Computed values

r2SCAN+rVV10 run on Co₂Cu₅(100) in Immm, #71, slab thickness = 4.9 Å (remark: doubtful: the run may have ended in a false, metastable or unconverged electronic or spin state) finished: electronic DOS in a window of about ±0.2 eV centered on the Fermi energy = 0.459 states/eV per atom, spin polarization P close to the Fermi level = -30.98 %, maximum atom-resolved spin moment = 2.081 μ_B
LDA run on LaRh₂SbAs(100) in P4/nmm, #129, slab thickness = 6.6 Å finished: electronic DOS in a window of about ±0.2 eV centered on the Fermi energy = 0.827 states/eV per atom
r²SCAN run on ScHf₄Zn₅(110) in P4/mmm, #123, slab thickness = 6.9 Å finished: electronic DOS in a window of about ±0.2 eV centered on the Fermi energy = 0.920 states/eV per atom
HSE run on MgRuIn₂ in Cmcm, #63 finished: electronic DOS in a window of about ±0.2 eV centered on the Fermi energy = 0.208 states/eV per atom
LDA run on Ru₄FeGa₅(101) in P4/mmm, #123, slab thickness = 11.7 Å finished: electronic DOS in a window of about ±0.2 eV centered on the Fermi energy = 0.854 states/eV per atom, spin polarization P close to the Fermi level = -7.78 %, maximum atom-resolved spin moment = 1.972 μ_B
HSE run on NiAu₂, (001) slab, slab thickness of about 13 Å finished: electronic DOS in a window of about ±0.2 eV centered on the Fermi energy = 0.263 states/eV per atom, spin polarization P close to the Fermi level = -5.51 %, maximum atom-resolved spin moment = 0.996 μ_B
GGA-PBEsol run on Nb in Cccm, (001) surface, 14.4 Å film finished: electronic DOS in a window of about ±0.2 eV centered on the Fermi energy = 1.090 states/eV per atom
r²SCAN run on VRu, (110) slab, about 13 Å thick, with platinum in place of the outermost ruthenium finished: electronic DOS in a window of about ±0.2 eV centered on the Fermi energy = 0.987 states/eV per atom
LDA run on LaScSe2 in R-3m, (11-20) surface, 15.9 Å film finished: electronic DOS in a window of about ±0.2 eV centered on the Fermi energy = 0.641 states/eV per atom
rVV10 run on CaRhSn₂, (001) slab, about 15 Å thick, with gallium in place of the outermost tin finished: electronic DOS in a window of about ±0.2 eV centered on the Fermi energy = 0.434 states/eV per atom
rev-vdW-DF2 run on Zr₃Rh₂PdAl₃(101̄0) in P6̄2m, #189, slab thickness = 12.3 Å finished: electronic DOS in a window of about ±0.2 eV centered on the Fermi energy = 0.741 states/eV per atom
AM05 run on Mg₄Pd₂Ag₃(101̄0) in P3̄m1, #164, slab thickness = 15.6 Å finished: electronic DOS in a window of about ±0.2 eV centered on the Fermi energy = 0.369 states/eV per atom
GGA-PBEsol run on B2 TiRu(110) in Pm3̄m, #221, slab thickness = 6.5 Å finished: electronic DOS in a window of about ±0.2 eV centered on the Fermi energy = 0.750 states/eV per atom
HSE run on SrAu₂AgAl₂, (112̄0) slab, about 9 Å thick, with cadmium in place of the outermost silver (remark: doubtful) finished: electronic DOS in a window of about ±0.2 eV centered on the Fermi energy = 0.293 states/eV per atom
HSE03 run on CaMg5Sn6, (010) film, about 14 Å thick ({110} on the underlying tetragonal axes), with Zn for the outermost Mg (remark: doubtful) finished: electronic DOS in a window of about ±0.2 eV centered on the Fermi energy = 0.351 states/eV per atom
GGA-PBEsol run on BaGa5 in P6/mmm, (11-20) surface, 9.1 Å film (remark: doubtful) finished: electronic DOS in a window of about ±0.2 eV centered on the Fermi energy = 0.471 states/eV per atom
vdW-DF3-opt1 run on La₃Ag₃In(010) in P1̄, #2, slab thickness = 11.2 Å finished: electronic DOS in a window of about ±0.2 eV centered on the Fermi energy = 1.169 states/eV per atom
r2SCAN+D3(BJ)-ATM run on V(001) in Pm3̄n, #223, slab thickness = 6.5 Å finished: electronic DOS in a window of about ±0.2 eV centered on the Fermi energy = 1.456 states/eV per atom
LDA run on CaMg₅Y₄ in P4/mmm, #123 finished: electronic DOS in a window of about ±0.2 eV centered on the Fermi energy = 1.134 states/eV per atom
GGA-PBEsol run on NiAu₂In, (100) slab, ~8 Å slab cut parallel to {110} of the tetragonal parent structure, with Ag occupying the outermost In sites (remark: doubtful) finished: electronic DOS in a window of about ±0.2 eV centered on the Fermi energy = 0.534 states/eV per atom
HSE run on YAl(001) in Cmcm, #63, slab thickness = 4.4 Å finished: electronic DOS in a window of about ±0.2 eV centered on the Fermi energy = 1.060 states/eV per atom
MVS run on Ba₂MgSn₆ in P3̄m1, #164 (remark: doubtful) finished: electronic DOS in a window of about ±0.2 eV centered on the Fermi energy = 0.392 states/eV per atom
r²SCAN run on Ta₄VMo, (110) slab, about 9 Å thick, with titanium in place of the outermost vanadium finished: electronic DOS in a window of about ±0.2 eV centered on the Fermi energy = 1.113 states/eV per atom
GGA-PBEsol run on NiAl5 in P4/mmm finished: electronic DOS in a window of about ±0.2 eV centered on the Fermi energy = 0.399 states/eV per atom
HSE run on W₂CoNi(010) in C2/m, #12, slab thickness = 5.5 Å finished: electronic DOS in a window of about ±0.2 eV centered on the Fermi energy = 0.507 states/eV per atom, spin polarization P close to the Fermi level = 14.36 %, maximum atom-resolved spin moment = 2.052 μ_B
r2SCAN+rVV10 run on V₂CuGa(010) in P2₁/m, #11, slab thickness = 4.7 Å finished: electronic DOS in a window of about ±0.2 eV centered on the Fermi energy = 0.683 states/eV per atom
rev-vdW-DF2 run on HfNb₂CN₂(110) in I4mm, #107, slab thickness = 4.4 Å finished: electronic DOS in a window of about ±0.2 eV centered on the Fermi energy = 0.500 states/eV per atom
GGA-PBEsol run on MgSc₃Fe₂(110) in P4/mmm, #123, slab thickness = 6.6 Å finished: electronic DOS in a window of about ±0.2 eV centered on the Fermi energy = 1.399 states/eV per atom, spin polarization P close to the Fermi level = -46.50 %, maximum atom-resolved spin moment = 1.647 μ_B
GGA-PBEsol run on Zn₂ZrGe₂(110) in Cmcm, #63, slab thickness = 11.2 Å finished: electronic DOS in a window of about ±0.2 eV centered on the Fermi energy = 0.379 states/eV per atom
GGA-PBEsol run on CoPdNi₅ in R3m, #160 finished: electronic DOS in a window of about ±0.2 eV centered on the Fermi energy = 1.449 states/eV per atom, spin polarization P close to the Fermi level = -74.88 %, maximum atom-resolved spin moment = 1.727 μ_B
WC run on Rh₂Pd(0001) in P3̄m1, #164, slab thickness = 6.6 Å finished: electronic DOS in a window of about ±0.2 eV centered on the Fermi energy = 2.428 states/eV per atom
GGA-PBEsol run on ZrAuCu in P6̄m2, #187 finished: electronic DOS in a window of about ±0.2 eV centered on the Fermi energy = 0.601 states/eV per atom, avg. Fermi velocity vF = 4.923 10⁵ m/s, VRH shear modulus G = 54.67 GPa, VRH-averaged elastic modulus E = 146.4 GPa, elastic stiffness coefficient c11 = 259.3 GPa, elastic stiffness coefficient c12 = 141.2 GPa